Calculated properties

HSE predicts that C on O's site next to F on O's site in beta-Ga2O3 (space group C2/m) (remark: the host may rearrange around C_O–F_O(+3)) has a net spin moment (charge +3) of 0 μB.

HSE gives the complex formed by a Sc-on-Zr substitution and a Cl-on-O substitution in monoclinic ZrO2 (space group P2_1/c) a net spin moment (charge +2) of 0 μB, a net spin moment (charge 0) of 0 μB and a net spin moment (charge -1) of 1 μB.

HSE predicts that a La-on-Hf substitution in HfO2 (space group Pca2_1) has a net spin moment (charge 0) of 1 μB and a net spin moment (charge -1) of 0 μB.

HSE predicts that the complex formed by an O interstitial and a substitutional Au dopant in diamond cubic Si (space group Fd-3m) has a net spin moment (charge +1) of 0 μB, a net spin moment (charge 0) of 1 μB and a net spin moment (charge -1) of 0 μB.

HSE predicts that the complex formed by an O-on-N substitution and an As-on-N substitution in wurtzite GaN has a net spin moment (charge +2) of 1 μB and a net spin moment (charge +1) of 0 μB.

HSE gives the complex formed by a Na-on-Zn substitution and a Li-on-Zn substitution in wurtzite ZnO a net spin moment (charge -1) of 1 μB and a net spin moment (charge -2) of 0 μB.

HSE predicts that a vacancy of Ca next to interstitial F in CaF2 (space group Fm-3m) (remark: v_Ca–F_i(-3) may not be converged) has a net spin moment (charge -3) of 0 μB.

HSE gives the complex formed by a N-on-O substitution and a F-on-O substitution in rhombohedral LaAlO3 (space group R-3c) a net spin moment (charge +5) of 1 μB, a net spin moment (charge +4) of 0 μB, a net spin moment (charge +1) of 1 μB and a net spin moment (charge 0) of 0 μB.

HSE predicts that the complex formed by a missing As atom and a Sn-on-In substitution in CuAu-I ordered InGaAs2 (an ordered alloy) has a net spin moment (charge +2) of 0 μB and a net spin moment (charge 0) of 0 μB.

HSE predicts that the complex formed by a missing S atom and a Se-on-S substitution in 2H-MoS2 has a net spin moment (charge 0) of 0 μB.

HSE predicts that Hf on Si's site next to O on N's site in β-Si3N4 (space group P63/m) has a net spin moment (charge +1) of 0 μB and a net spin moment (charge -3) of 0 μB.

HSE gives the complex formed by a Sc-on-Si substitution and an O-on-C substitution in 4H-SiC a net spin moment (charge +1) of 0 μB, a net spin moment (charge 0) of 1 μB and a net spin moment (charge -1) of 0 μB.

HSE predicts that F on O's site next to Ge on Y's site in cubic Y2O3 (space group Ia-3) has a net spin moment (charge +2) of 0 μB, a net spin moment (charge 0) of 0 μB, a net spin moment (charge -1) of 1 μB and a net spin moment (charge -2) of 0 μB.

HSE gives B on Si's site next to a vacancy of Si in zinc-blende SiGe (space group F-43m) (an ordered alloy) (remark: B_Si–v_Si(+1) can rearrange into a lower defect; B_Si–v_Si can rearrange into a lower defect) a net spin moment (charge +1) of 0 μB.

HSE gives the complex formed by a Cd-on-In substitution and a C-on-P substitution in ZB InP (remark: C_P–Cd_In can rearrange into a lower defect) a net spin moment (charge -1) of 1 μB and a net spin moment (charge -2) of 0 μB.

HSE predicts that the complex formed by a K interstitial and a C-on-O substitution in α-quartz SiO2 (remark: C_O–K_i(+2) may not be converged) has a net spin moment (charge +2) of 1 μB.

HSE gives the complex formed by a Si-on-Ge substitution and a Si-on-Ge substitution in rutile GeO2 (space group P4_2/mnm) a net spin moment (charge 0) of 0 μB.

HSE gives the complex formed by a H interstitial and a Li-on-Zn substitution in InGaZnO4 (space group P2/m) (an ordered alloy) a net spin moment (charge +1) of 1 μB and a net spin moment (charge 0) of 0 μB.

HSE predicts that C on As's site next to a vacancy of Al in zinc-blende AlAs (space group F-43m) (remark: C_As–v_Al(0) can rearrange into a lower defect; C_As–v_Al can rearrange into a lower defect; another spin is within 0.1 eV) has a net spin moment (charge 0) of 0 μB.

HSE gives N on O's site next to Si on Sc's site in cubic Sc2O3 (space group Ia-3) a net spin moment (charge -2) of 0 μB.

HSE gives the complex formed by a Zr-on-Al substitution and a Cl-on-O substitution in alpha-Al2O3 a net spin moment (charge +2) of 0 μB and a net spin moment (charge +1) of 1 μB.

HSE gives F on O's site next to a vacancy of Hf in HfZrO4 (space group Pc) (an ordered alloy) (remark: F_O–v_Hf can rearrange into a lower defect) a net spin moment (charge -3) of 0 μB.

HSE predicts that O on P's site next to a vacancy of P in zinc-blende GaP (space group F-43m) (remark: O_P–v_P(-2) can rearrange into a lower defect; O_P–v_P can rearrange into a lower defect) has a net spin moment (charge -2) of 0 μB.

HSE predicts that the complex formed by a missing Sn atom and a Ta-on-Sn substitution in cassiterite (SnO2) (remark: Ta_Sn–v_Sn(+2) can rearrange into a lower defect; the host may rearrange around Ta_Sn–v_Sn(+2); a lower state of Ta_Sn–v_Sn(+2) may be missing; Ta_Sn–v_Sn can rearrange into a lower defect) has a net spin moment (charge +2) of 1 μB.

HSE predicts that In on Ga's site next to N on As's site in zinc-blende GaAs (space group F-43m) has a net spin moment (charge 0) of 0 μB.

HSE predicts that the complex formed by a Re-on-W substitution and a P-on-Se substitution in 2H-WSe2 has a net spin moment (charge 0) of 0 μB.

HSE predicts that the complex formed by a missing Te atom and a Cl-on-Te substitution in sphalerite-type CdTe has a net spin moment (charge +3) of 0 μB.

HSE gives the complex formed by an O interstitial and a substitutional Sb dopant in alpha-Ge a net spin moment (charge +1) of 0 μB.

HSE gives C on La's site in hexagonal La2O3 (space group P-3m1) (remark: a lower state of C_La(+2) may be missing; C_La can rearrange into a lower defect) a net spin moment (charge +2) of 1 μB.

HSE gives the complex formed by an As-on-B antisite defect and an As-on-B antisite defect in cubic BAs (space group F-43m) a net spin moment (charge +3) of 1 μB, a net spin moment (charge +1) of 1 μB and a net spin moment (charge 0) of 0 μB.